Calculated properties

Calculations on a (100)-oriented perovskite CaSnO3 surface (5.7-Å-thick slab) with DFT (PBEsol) yield a surface energy σ of 1.20 J/m^2.
Calculations on the (100) surface of SrPt2Zn4 (P42/mnm) (11.5 Å film) with HSE06 hybrid DFT (remark: doubtful: it includes the strain energy of another functional's geometry) yield a surface energy σ of 1.27 J/m^2.
Calculations on a (100)-oriented orthorhombic BaPd2Al surface (Pmmn) (4.3-Å-thick slab) with SevenNet-l3i5 (machine-learned potential) yield a surface energy σ of 0.68 J/m^2.
Calculations on a (10-10)-oriented hexagonal Pt5Ni surface (P-62m) (12.2-Å-thick slab) with MEAM (force field) yield a surface energy σ of 2.22 J/m^2.
Calculations on the (010) surface of Mg2Cd3STe4 (Cm) (6.7 Å film) with WC (remark: doubtful: it includes the strain energy of another functional's geometry) yield a surface energy σ of 0.41 J/m^2.
Calculations on a (100)-oriented tetragonal NiIn3 surface (P4_2/mnm) (10.1-Å-thick slab) with r2SCAN meta-GGA yield a surface energy σ of 0.77 J/m^2.
Calculations on the (010) surface of SrN6 (Fddd) (8.6 Å film) with HSE06 hybrid DFT yield a surface energy σ of 0.32 J/m^2.
With SevenNet-0 (machine-learned potential), we obtain for a (001)-oriented orthorhombic ZrAg4 surface (Immm) (21.8-Å-thick slab) a surface energy σ of 0.95 J/m^2.
Calculations on a (100)-oriented orthorhombic Mn3Si surface (Pmmn) (6.1-Å-thick slab) with DFT (PBEsol) (remark: doubtful) yield a surface energy σ of 2.30 J/m^2.
Calculations on a (11-20)-oriented trigonal Co2AuCu3Sn6 surface (P312) (10.6-Å-thick slab) with DFT (PBEsol) yield a surface energy σ of 1.11 J/m^2.
With HISS+SOC, we obtain for a (11-20)-oriented trigonal ZrMo2SiC4 surface (P3m1) (3.4-Å-thick slab) (remark: doubtful: it includes the strain energy of another functional's geometry) a surface energy σ of 2.07 J/m^2.
With PET-MAD-S 1.6 (machine-learned potential), we obtain for a (110)-oriented orthorhombic Cd2OS surface (Cmc2_1) (10.5-Å-thick slab) (remark: doubtful: the cells may differ in a second way, such as a distortion that only some of them made, so their differences needn't come from the stated change) a surface energy σ of 0.62 J/m^2.
Calculations on a (100)-oriented monoclinic Mn2Zn5 surface (C2/c) (11.7-Å-thick slab) with r2SCAN+rVV10 (remark: not the ground state; doubtful: it includes the strain energy of another functional's geometry) yield a surface energy σ of 1.41 J/m^2.
Calculations on the (100) surface of CaNiSb2 (P4/nmm) (8.6 Å film) with mBEEF (remark: doubtful: it includes the strain energy of another functional's geometry) yield a surface energy σ of 0.62 J/m^2.
With PET-OMat-S (machine-learned potential), we obtain for a (001)-oriented orthorhombic Nb11W surface (Immm) (4.9-Å-thick slab) a surface energy σ of 2.15 J/m^2.
With r2SCAN meta-GGA, we obtain for the (100) surface of MgAuCu2 (I4/mmm) (5.8 Å film) a surface energy σ of 1.29 J/m^2.